First-principles data

At the DFT-r2SCAN level, Cu<sub>5</sub>SeS<sub>3</sub> in R3m, #160 shows a modulus of elasticity in shear of 27 GPa and a Young's modulus of 73 GPa.
At the DFT-r2SCAN level, Na<sub>3</sub>Ga(PO<sub>4</sub>)<sub>2</sub> in P-1, #2 shows a magnetic moment per atom of 0.00 μ_B/atom.
According to DFT-HSE06, MgAl<sub>2</sub>Te<sub>2</sub>S<sub>2</sub> in R-3m, #166 has a calculated E<sub>gap</sub> of 3.06 eV.
According to DFT-r2SCAN, Yb<sub>4</sub>ZrN<sub>4</sub> in P2/m, #10 has a volumetric mass density of 10.18 g cm⁻³, an energy relative to competing phases of 62 meV/atom, an E<sub>coh</sub> per atom of 5.21 eV atom⁻¹ and a total DOS at the Fermi energy of 1.64 per eV per atom.